Simulation summary

Q: What does r²SCAN+rVV10 give for a C atom (in C12H34HfN4; bonded to 2 H, N and C; one of 4 alike) of reacted Hf(NEtMe)4 (turned into C12H34HfN4 (with H2 from the slab, on O)) on (101)-oriented α-cristobalite SiO₂ with a single-silanol surface concentration of 4.9 × 10¹⁴ cm⁻² (coverage 0.61 per nm²) (remark: other products may be lower)?
A: The shortest C–H bond is 1.09 angstrom, the largest bonded C–H distance is 1.10 angstrom, the C-N bond distance is 1.49 angstrom, the d_C-C is 1.51 angstrom and the vertical distance above the highest heavy atom of the adsorbate-free surface is 2.0 angstrom.

Q: What does r²SCAN+rVV10 give for a C atom (in C6H18HfN3; bonded to 3 H and N; C-N 1.45 Å) of the adsorbed product of the step Hf(NMe2)4 → Hf(NMe2)3* + NMe2* on bare (110)-oriented molybdenum surface (coverage 0.89 per nm²) (remark: the product may have lower forms)?
A: The shortest C–H bond is 1.09 angstrom, the largest bonded C–H distance is 1.10 angstrom and the vertical distance above the highest heavy atom of the adsorbate-free surface is 4.2 angstrom.

Q: What does r²SCAN+rVV10 give for a C atom (in C14H17Ru; bonded to 2 H and C, and to 2 Ru of the surface) of the adsorbed product of the step Ru(EtCp)2 → C14H17Ru* + H* (Ru(EtCp)2 dissociates at a C-H bond of an ethyl's CH3) on Ru(0001), with a quarter layer of O in hcp hollows (2×2) (coverage 0.99 per nm²) (remark: the product may have lower forms)?
A: The shortest C–H bond is 1.10 angstrom, the largest bonded C–H distance is 1.11 angstrom, the d_C-C is 1.54 angstrom, the length of the shortest bond from carbon to surface ruthenium is 2.18 angstrom, the d_max(C–Ru_surf) is 2.53 angstrom and the vertical distance above the highest heavy atom of the adsorbate-free surface is 0.9 angstrom.

Task: estimate the r²SCAN+rVV10 result for a C atom (in C10H24MoN3; bonded to 3 H and N; one of 2 alike) of the adsorbed product of the step O-H* + Mo(NtBu)2(NMe2)2 → O-Mo(NtBu)2(NMe2)* + HNMe2 on (0001)-oriented α-Al₂O₃ with its surface hydroxylated to 15.3 bridging OH per nm² (coverage 0.73 per nm²) (remark: the product may have lower forms).
Answer: shortest C–H bond 1.09 angstrom, largest bonded C–H distance 1.10 angstrom, C-N bond distance 1.45 angstrom and vertical distance above the highest heavy atom of the adsorbate-free surface 3.1 angstrom

Q: What does r²SCAN+rVV10 give for a C atom (bonded to 3 H and C; C-C 1.52 Å; 2.9 Å above the adsorbate-free surface's top heavy atom) of intact adsorbed AlEt3 on bare (111)-oriented iridium surface (coverage 0.98 per nm²) (remark: partly dissociated, with a bond stretched by over 18%)?
A: The shortest C–H bond is 1.09 angstrom and the largest bonded C–H distance is 1.10 angstrom.